bare TiN(100), tricarbonyl(1,3-cyclohexadiene)ruthenium adsorbed on a full inhibitor layer of trimethoxy(propyl)silane (bound by Si(nPr)(OMe)3 → SiC5H13O2* + CH3O*; 1.7 per nm²), less one molecule per cell,, 1.78 nm² cell; r2SCAN+rVV10 (remark: not checked against measurements); adsorption energy for molecular (undissociated) adsorption, negative if favourable -1.07 eV
clean copper (111) surface, bis(ethylcyclopentadienyl)ruthenium adsorbed on a full inhibitor layer of (dimethylamino)dimethyl(octyl)silane (bound by SiMe2(nOct)(NMe2) → SiC12H28N* + ½ H2; 1.3 per nm²), A = 1.48 nm² per cell; optB88-vdW//r2SCAN+rVV10 (remark: not checked against measurements); adsorption energy for molecular (undissociated) adsorption, negative if favourable -0.97 eV
amorphous HfO2 with 6.7 OH/nm², diethylzinc adsorbed on a full inhibitor layer of (dimethylamino)trimethylsilane (bound by SiMe3(NMe2) + H* → SiC3H9* + C2H7N; 2.5 per nm²), less one molecule per cell,, A = 1.19 nm² per cell; ωB97M-V//r2SCAN+rVV10 (remark: not checked against measurements; one patch of a glass that a learned potential made); adsorption energy for molecular (undissociated) adsorption, negative if favourable -1.04 eV
disordered RuO2 layer on Ru(0001), with 3.8 OH per nm² (a model of ruthenium's native oxide), carrying the product of O-H* + Mo(NMe2)4 → O-Mo(NMe2)3* + HNMe2, H2 adsorbed, A = 1.57 nm² per cell; optB88-vdW//r2SCAN+rVV10 (remark: not checked against measurements; its electronic state is in doubt; one patch of a glass that a learned potential made; the precursor's own reaction is doubtful); adsorption energy for molecular (undissociated) adsorption, negative if favourable -0.23 eV